[PBE0] α-Al2O3, pair made of a C-on-Al substitution and a Zn-on-Al substitution: complex binding energy (isolated defects minus complex) for C_Al²⁺ + Zn_Al⁺ → (C_Al–Zn_Al)³⁺ = 0.51 eV, complex binding energy (isolated defects minus complex) for C_Al²⁺ + Zn_Al⁰ → (C_Al–Zn_Al)²⁺ = 0.85 eV, complex binding energy (isolated defects minus complex) for C_Al⁺ + Zn_Al⁰ → (C_Al–Zn_Al)⁺ = 0.90 eV, complex binding energy (isolated defects minus complex) for C_Al⁺ + Zn_Al⁻ → (C_Al–Zn_Al)⁰ = 0.81 eV, complex binding energy (isolated defects minus complex) for C_Al⁰ + Zn_Al⁻ → (C_Al–Zn_Al)⁻ = 0.37 eV, complex binding energy (isolated defects minus complex) for C_Al⁻ + Zn_Al⁻ → (C_Al–Zn_Al)²⁻ = -0.03 eV
[HSE] alpha-quartz SiO2, pair made of a C-on-Si substitution and a P-on-Si substitution: complex binding energy (isolated defects minus complex) for E_F at the VBM = -0.41 eV, complex binding energy (isolated defects minus complex) for E_F at midgap = 0.39 eV, complex binding energy (isolated defects minus complex) for neutral pair from neutral constituents = 1.30 eV
[HSE] monoclinic HfO2, pair made of a Ca-on-Hf substitution and a Li interstitial defect (remark: the host may rearrange around Ca_Hf–Li_i(+1); the host may rearrange around Ca_Hf(0)): complex binding energy (isolated defects minus complex) for Ca_Hf⁰ + Li_i⁺ → (Ca_Hf–Li_i)⁺ = 0.16 eV
[PBE0] β-Ga2O3 (C2/m), S on O's site next to interstitial Ga (remark: S_O–Ga_i(+5) may not be converged): complex binding energy (isolated defects minus complex) for S_O²⁺ + Ga_i³⁺ → (S_O–Ga_i)⁵⁺ = -0.94 eV